Computed values

## bromine-modified amorphous InGaZnO4 (bare starting surface, 1.7 substitutions/nm², each replacing one O with 2 Br), A = 1.16 nm² per surface cell
r2SCAN+rVV10 results
remark: one patch of a glass that a learned potential made
mean Bader charge before the modification (surface Zn bonded to 1 Br of the added atoms): 1.29 e
mean Bader charge after the modification (surface Zn bonded to 1 Br of the added atoms): 1.25 e
mean length of the intact back bonds to O before the modification (surface Zn bonded to 1 Br of the added atoms): 1.950 Å
mean length of the intact back bonds to O after the modification (surface Zn bonded to 1 Br of the added atoms): 1.949 Å

## amorphous SiO2 with 4.1 OH per nm², Hf atom (in C8H20HfO4; bonded to 4 O, and to O of the surface) of reacted Hf(OEt)4 (split into C6H15HfO3 (on O) and C2H5O (on Si)), coverage 0.34 per nm²
HSE06 ΔSCF on r2SCAN+rVV10 geometries results
remark: not checked against measurements; one small patch, and a learned potential made the glass; the surface is metastable, as it has a lower form; other products may be lower; less sure for a transition metal in a compound
core-level Hf 4f7/2 binding-energy shift (relative to Hf bonded to 4 O in gaseous Hf(OEt)4): -0.10 eV

## a free-standing (011) film of 8 cation layers cut from polar orthorhombic (Pca21) HfO2, polar axis c, with 2 × (F⁻ added on the positive face and O replaced by F on the negative face) per 37 Å² cell
r2SCAN+rVV10 results
remark: not checked against measurements; it may have no barrier to the lower form; only metastable
spacing between cation layers 7 and 8 (counted from the polarization's positive face): 1.713 Å